compound; symmetry; case; method; remark; result
bare TiN(100) surface; -; "bis(ethylcyclopentadienyl)ruthenium adsorbed on a full inhibitor layer of trimethoxy(propyl)silane (bound by Si(nPr)(OMe)3 → SiC5H13O2* + CH3O*; 1.7 per nm²), in-plane cell area 1.78 nm²"; rev-vdW-DF2//r²SCAN+rVV10; "not checked against measurements; its electronic state is in doubt"; adsorption energy of the intact molecule, negative when bound -0.59 eV
the reaction Mo(C6H6)2* → Mo(cyclo[CCHCHCHCHCH])(C6H6)* + H* on Mo(110) precovered with 4.6 NH per nm²; -; 1.75 nm² cell; harmonic transition-state theory on r²SCAN+rVV10//rev-vdW-DF2; "the same calculation in rev-vdW-DF2 missed its lab check on clean surfaces' barriers; may be too fast, as any rise to the separated fragments isn't counted"; "log10 of the rate constant of the forward reaction in s⁻¹ at 200 °C 5.1; log10 of the rate constant of the forward reaction in s⁻¹ at 300 °C 6.5; log10 of the rate constant of the forward reaction in s⁻¹ at 400 °C 7.5"
3C-SiC; F-43m; Al on C's site, charge +1, 2 unpaired electrons, no free-carrier scattering, 1e20 defects/cm³; PBEsol (partly with r²SCAN force constants) + T-matrix and Boltzmann transport; "the same calculation in r2SCAN missed its lab check on dopants that give free carriers; the defect's scattering is probably a little low; leaves out scattering by the defect's spin or reorientation; may not be converged in the phonon mesh; rough, as its electronic state depends on the k-points; sensitive to a small gap between the defect's levels"; "drop in κ_lat at room temperature 65 %; excess thermal resistivity at room temperature 3.9 m K/kW"
clean copper (111) surface; -; ordered monolayer of the thiol C11H24S (R-SH → RS* + ½ H2, R = undecyl); optB88-vdW on rev-vdW-DF2 geometries; "not checked against measurements; without the metal adatoms that real thiolates bind; a small difference, which magnifies errors"; "differential reaction energy per molecule from 3.64 to 4.55 molecules/nm² (negative = favorable) -2.3 eV; differential reaction energy per molecule from 4.55 to 5.21 molecules/nm² (negative = favorable) -2.3 eV"
the aqueous conversion of [Sc(HO2)(H2O)5]²⁺ (distorted pentagonal bipyramidal, singlet, ligand bound by 1 O and 1 OH, protonated at coordinated O) to [Sc(HO2)(H2O)7]²⁺ (dodecahedral, singlet, ligand bound by 1 O, protonated at O); -; "balanced by liquid water; ligand, in any protonation state: peroxide"; r²SCAN-D4/SMD//B3LYP-D4 with no outer waters; not checked against measurements; standard Gibbs free energy change at 25 °C 39.1 kJ/mol
neutral Mg atom interacting with a neutral Y atom in vacuum; -; lowest-energy state found, with respect to the isolated atoms; scalar-relativistic ωB97M-V; not checked against measurements; "interatomic potential energy U(r) at r = 0.5 Å 975.1 eV; interatomic potential energy U(r) at r = 0.6 Å 551.5 eV; interatomic potential energy U(r) at r = 0.7 Å 326.9 eV; interatomic potential energy U(r) at r = 0.8 Å 207.9 eV; interatomic potential energy U(r) at r = 0.9 Å 140.5 eV; interatomic potential energy U(r) at r = 1 Å 98.57 eV"
MoBr4; C2/m; -; rev-vdW-DF2; "not checked against measurements; open d shells are described poorly without a U"; ΔHf (from solid Mo and Br₂ gas) -0.8 eV per atom
pristine Co(0001); -; "reaction CoCp2 → C10H9Co* + H* (by C-H scission; CoCp2 = bis(cyclopentadienyl)cobalt) at a full inhibitor layer of bis(dimethylamino)dimethylsilane (bound by SiMe2(NMe2)2 → SiC6H17N2* + ½ H2; 0.7 per nm²), 1.47 nm² surface unit cell, gas-phase pressure of 10 Pa"; transition-state theory on rev-vdW-DF2//r²SCAN+rVV10; "not checked against measurements; assumes that the H is carried off; its electronic state is in doubt; with estimated vibrations"; "common logarithm of the net per-site reaction rate in s⁻¹ at 150 °C, competition from other reactions ignored 4.3; common logarithm of the net per-site reaction rate in s⁻¹ at 250 °C, competition from other reactions ignored 4.2; common logarithm of the net per-site reaction rate in s⁻¹ at 350 °C, competition from other reactions ignored 4.2"
non-crystalline Ga-Zn oxide of metal composition Ga:Zn = 1:2; -; "O atom (of a hydroxyl; neighbours Ga at 1.87 Å (which has 3 O), Zn at 2.03 Å (4 O), Zn at 2.15 Å (4 O); H at 1.020 Å; 1.02 Å from the defect) at an O vacancy holding two H (charge +2; as one H on metal and a hydroxyl; the missing O was bonded to 2 Ga and 1 Zn; nearest metals Ga at 1.8 Å, Ga at 1.9 Å, Zn at 2.3 Å, Zn at 2.7 Å and Zn at 3.6 Å)"; LAK on r²SCAN geometries; "such values missed their lab check; a learned potential made the glass; the sign means little, as η is near 1"; "¹⁷O quadrupolar coupling constant C_Q 4.32 MHz; asymmetry parameter η of the electric field gradient tensor 0.94"
W(CH3NCH2)_ads → W_ads + CH3NCH2_ads on tungsten (110); -; -; rev-vdW-DF2; this method missed its lab check; barrier height from the adsorbed reactant to the transition state 0.55 eV
neutral O atom interacting with a neutral Rh atom in vacuum; -; energies in the center-of-mass system, collision at zero impact parameter, lowest state found; scalar-relativistic PBE0; not checked against measurements; "apsis of the collision at 1 eV 1.334 Å; apsis of the collision at 3 eV 1.290 Å; apsis of the collision at 10 eV 1.188 Å; apsis of the collision at 30 eV 1.034 Å; apsis of the collision at 100 eV 0.826 Å; apsis of the collision at 300 eV 0.642 Å"
C2F4 on α-cristobalite SiO2(101) with 4.9 single silanols per nm²; -; undissociated, 0.61 molecules/nm²; r²SCAN+rVV10; at best metastable, as a reacted form is lower in r2SCAN+rVV10; "adsorption-induced deformation energy of the surface 0.02 eV; adsorbate preparation energy 0.00 eV; interaction term of the adsorption energy, with adsorbate and surface in their deformed geometries -0.37 eV; nonlocal vdW term of the adsorption energy -0.20 eV; ΔZPVE upon adsorption 0.02 eV; largest harmonic wavenumber of the adsorbed species 1902 cm-1"